Computed values

When the gas-phase reaction BiH2(NCO) → BiH + HNCO is calculated with r²SCAN-D4//PBE0-D3(BJ) (remark: not checked against measurements; the products need a change of spin), the one-step enthalpic barrier at 298 K is 141.8 kJ mol⁻¹.
When a 5-layer stack of WSe2 in AbA BcB CbC BcB CbC stacking (stacking sequence read from the bottom up, capital letters denote anions) is calculated with rev-vdW-DF2 (remark: not checked against measurements), the difference in mean electrostatic potential at the atomic sites (layer 2 minus layer 1, counted from the bottom) is -41.9 mV, the difference in mean electrostatic potential at the atomic sites (layer 3 minus layer 2, counted from the bottom) is -1.0 mV, the difference in mean electrostatic potential at the atomic sites (layer 4 minus layer 3, counted from the bottom) is -0.1 mV and the difference in mean electrostatic potential at the atomic sites (layer 5 minus layer 4, counted from the bottom) is -9.7 mV.